Computed values

[PBE0@PBE] ZrC (P63mc), started as P63mc (form 2): theoretical Eg (direct) = 1.966 eV